Q: What does MS1 give for KCd2InTe2Se2 (space group Fmm2)?
A: The directionally averaged hole effective mass (harmonic mean) is 0.461 m_e.

Task: estimate the r2SCAN result for Ge7Si3 (space group Imm2).
Answer: directionally averaged hole effective mass (harmonic mean) 0.125 m_e

Q: What does PBEsol give for Rb2HfCl2Br4 (space group C2/m) (remark: doubtful)?
A: The directionally averaged hole effective mass (harmonic mean) is 1.203 m_e.

Q: What does r2SCAN+D4 give for Rb2BaSrI6 (space group R3)?
A: The directionally averaged hole effective mass (harmonic mean) is 1.096 m_e.

Q: What does r2SCAN give for B7N2P4As (space group R3m)?
A: The directionally averaged hole effective mass (harmonic mean) is 0.319 m_e.

Q: What does PBEsol give for RbNaLi2Se2 (space group P4mm) (remark: doubtful)?
A: The directionally averaged hole effective mass (harmonic mean) is 0.901 m_e.

Task: estimate the HLE17 result for Na2H2ClF3 (space group Pm) (remark: doubtful).
Answer: directionally averaged hole effective mass (harmonic mean) 2.332 m_e

Task: estimate the r2SCAN+rVV10 result for In2SnCl2Br2 (space group C2/m) (remark: doubtful).
Answer: directionally averaged hole effective mass (harmonic mean) 0.705 m_e

Q: What does LDA+SOC give for Na2MgSiTe4 (space group I-42m)?
A: The directionally averaged hole effective mass (harmonic mean) is 0.614 m_e, the polycrystalline shear modulus in the Voigt-Reuss-Hill approximation is 9.02 GPa, the E_VRH is 24.35 GPa, the elastic modulus C11 is 32.33 GPa and the elastic modulus C12 is 27.22 GPa.

Q: What does PBEsol give for Cs2MgPbSeS3 (space group Cm)?
A: The directionally averaged hole effective mass (harmonic mean) is 0.634 m_e, the polycrystalline shear modulus in the Voigt-Reuss-Hill approximation is 11.57 GPa, the E_VRH is 29.52 GPa, the highest zone-center phonon frequency of the computed cell is 317.3 cm-1, the Cs2MgPbSe4–Cs2MgPbS4 mixing energy (I-42m endmembers as reference) is 1.657 meV per atom and the Poisson's ratio (Hill) is 0.276.

Task: estimate the PBEsol result for CaMg2BiAs (space group P3m1).
Answer: directionally averaged hole effective mass (harmonic mean) 0.175 m_e, polycrystalline shear modulus in the Voigt-Reuss-Hill approximation 29.12 GPa, E_VRH 71.78 GPa, elastic modulus C11 84.37 GPa and elastic modulus C12 31.74 GPa

Q: What does PBEsol give for Y3NO3 (space group R-3m)?
A: The directionally averaged hole effective mass (harmonic mean) is 0.870 m_e, the polycrystalline shear modulus in the Voigt-Reuss-Hill approximation is 51.12 GPa, the E_VRH is 136.9 GPa, the elastic modulus C11 is 212.9 GPa and the elastic modulus C12 is 116.0 GPa.

Q: What does LDA give for BaPO3 (space group R3m) (remark: doubtful)?
A: The directionally averaged hole effective mass (harmonic mean) is 5.492 m_e.

Q: What does r2SCAN give for MgZnHfO4 (space group Imma) (remark: doubtful: two programs disagree under PBEsol)?
A: The directionally averaged hole effective mass (harmonic mean) is 1.358 m_e.

Q: What does PBEsol give for Cd3Al3Sb2AsSe3 (space group Cm)?
A: The directionally averaged hole effective mass (harmonic mean) is 0.175 m_e, the polycrystalline shear modulus in the Voigt-Reuss-Hill approximation is 23.49 GPa, the E_VRH is 61.68 GPa, the highest zone-center phonon frequency of the computed cell is 338.7 cm-1, the CdAlAsSe–CdAlSbSe mixing energy (R3m endmembers as reference) is -0.729 meV per atom and the Poisson's ratio (Hill) is 0.313.

Task: estimate the PBEsol result for In2SnSe5 (space group P1).
Answer: directionally averaged hole effective mass (harmonic mean) 0.328 m_e, polycrystalline shear modulus in the Voigt-Reuss-Hill approximation 9.88 GPa, E_VRH 24.54 GPa, Poisson's ratio (Hill) 0.242 and polycrystalline longitudinal sound velocity 2.455 km s⁻¹

Task: estimate the r2SCAN+D3(BJ) result for InGaTeS2 (space group Cmc21).
Answer: directionally averaged hole effective mass (harmonic mean) 0.579 m_e, highest zone-center phonon frequency of the computed cell 381.3 cm-1 and InGaTe3–InGaS3 mixing energy (Cmc21 endmembers as reference) 4.392 meV per atom

Q: What does r2SCAN give for Ga5B3P8 (space group R3m)?
A: The directionally averaged hole effective mass (harmonic mean) is 0.250 m_e.

Task: estimate the WC result for Ba2MgS2Br2 (space group I4/mmm).
Answer: directionally averaged hole effective mass (harmonic mean) 0.805 m_e

Task: estimate the PBEsol result for CaV2PdO8 (space group P-3) (remark: doubtful: two programs disagree under PBEsol).
Answer: directionally averaged hole effective mass (harmonic mean) 3.590 m_e

Task: estimate the OFR2 result for Ca2Zn3O5 (space group R3m).
Answer: directionally averaged hole effective mass (harmonic mean) 1.001 m_e

Task: estimate the PBEsol+D3 result for KRbNaInF6 (space group F-43m) (remark: doubtful).
Answer: directionally averaged hole effective mass (harmonic mean) 3.175 m_e

Q: What does PBEsol+D3 give for GaAl3As3Sb (space group Cm)?
A: The directionally averaged hole effective mass (harmonic mean) is 0.178 m_e.

Q: What does optB88-vdW give for Pb3Zn2SeTe4 (space group R3m)?
A: The directionally averaged hole effective mass (harmonic mean) is 0.416 m_e.